{"compound": "Ti2CO", "space_group": "I41/amd", "system": "(110) surface, 6.0 Å film", "method": "vdW-DF2", "remark": "doubtful: it includes the strain energy of another functional's geometry", "specific surface energy [J/m²]": 2.53}
{"compound": "tetragonal Hg2Cd2MgSe5", "space_group": "I-4m2, #119", "system": "(100) surface, 8.6 Å slab", "method": "DFT (r2SCAN)", "specific surface energy [J/m²]": 0.31}
{"compound": "orthorhombic Mo4NbTi", "space_group": "Cmmm, #65", "system": "(100) surface, 8.9 Å slab", "method": "DFT (PBEsol)", "specific surface energy [J/m²]": 2.86}
{"compound": "orthorhombic TaCa3N3", "space_group": "Cmcm, #63", "system": "(001) surface, 7.6 Å slab", "method": "hybrid DFT (HSE06)", "specific surface energy [J/m²]": 0.82}
{"compound": "tetragonal AlCuNi2", "space_group": "I-4m2, #119", "system": "(100) surface, 7.1 Å slab", "method": "DFT (r2SCAN)", "specific surface energy [J/m²]": 2.18}
{"compound": "ScInAl2N4", "space_group": "C2/m", "system": "(010) surface, 6.1 Å film", "method": "r2SCAN+rVV10", "specific surface energy [J/m²]": 2.45}
{"compound": "orthorhombic NbHf3CN2", "space_group": "Imm2, #44", "system": "(010) surface, 11.3 Å slab", "method": "r2SCAN+SOC", "remark": "doubtful: it includes the strain energy of another functional's geometry", "specific surface energy [J/m²]": 1.60}
{"compound": "tetragonal Sn2InCu", "space_group": "P4/mmm, #123", "system": "(110) surface, 9.1 Å slab", "method": "DFT (PBEsol)", "specific surface energy [J/m²]": 0.46}
{"compound": "Sc6Te3SeS2", "space_group": "C2/m", "system": "(010) surface, 5.8 Å film", "method": "r2SCAN+SOC", "remark": "doubtful: it includes the strain energy of another functional's geometry", "specific surface energy [J/m²]": 0.95}
{"compound": "tetragonal SnAuMg2", "space_group": "P4/mmm, #123", "system": "(110) surface, 9.2 Å slab", "method": "MS-B86bl", "remark": "doubtful: it includes the strain energy of another functional's geometry", "specific surface energy [J/m²]": 0.72}
{"compound": "cubic IrSc2Mg", "space_group": "Fm-3m, #225", "system": "(110) surface, 9.4 Å slab", "method": "BLYP", "remark": "doubtful: it includes the strain energy of another functional's geometry", "specific surface energy [J/m²]": 0.87}
{"compound": "MgZn5Se4Te2", "space_group": "P31m", "system": "(10-10) surface, 6.2 Å film", "method": "PET-OMAD-S (machine-learned potential)", "specific surface energy [J/m²]": 0.32}